Simulation summary

With DFT-PBEsol, we obtain for InGa₂As₃ in I4̄m2, #119 (biaxially strained by -1.2% in the (001) plane) a mean atomic volume of 24 Å³ per atom. Calculations on CaSn in Cmcm, #63 with DFT-PBE yield a mean atomic volume of 31 Å³ per atom. With DFT-PBE, we obtain for RuPtGeSi in P2₁, #4 (biaxially strained by +3% in the (010) plane) a mean atomic volume of 15 Å³ per atom. Calculations on GaAlSb₂ in P4̄m2, #115 with DFT-PBEsol yield a mean atomic volume of 30 Å³ per atom. Calculations on Pd₄Ni₃ in R3̄m, #166 (biaxially strained by +1% in the (0001) plane) with MEAM (force field) yield a mean atomic volume of 14 Å³ per atom. With r2SCAN+D3(BJ)-ATM, we obtain for YScGa6N8 in C2/m a mean atomic volume of 10 Å³ per atom. With DFT-r2SCAN, we obtain for TaSbO₅ in P1, #1 (P1 ordering, 67% unlike pairs) a mean atomic volume of 14 Å³ per atom. With DFT-PBEsol, we obtain for RuCo₃PdSi₁₀ in Imm2, #44 a mean atomic volume of 14 Å³ per atom.